First-principles data

Formula	Symmetry	Method	Remark	Formation energy [eV/atom]	experiment
CdMgSSe	P-4m2	AM05	-	-0.9	-
Cd$_3$HgTe$_4$	#160	r2SCAN+rVV10	doubtful: it includes the strain energy of another functional's geometry	-0.4	-
Ge4STe3	R-3m	PET-OMAD-S (machine-learned potential)	-	-0.1	-
TiAlC$_2$	#187	RPA@r2SCAN	-	0.0	-
Ag2ZnGeS4	Pc	BEEF-vdW	-	-0.4	Ag2ZnGeS4 (phase not stated): formation enthalpy -449.2 kJ/mol, or -0.582 eV/atom (298 K)
Ga$_2$Al$_4$N$_5$P	#156	optB88-vdW	doubtful: it includes the strain energy of another functional's geometry	-1.0	-
SrPdSn$_2$Si	#107	DFT-r2SCAN	-	-0.6	-
Sr$_2$GaNbO$_6$	#87	DFT-PBEsol	-	-2.8	-